4H-SiC was studied in MEAM (force field), where its total-energy difference E − E_R3m equals 2.59 meV per atom.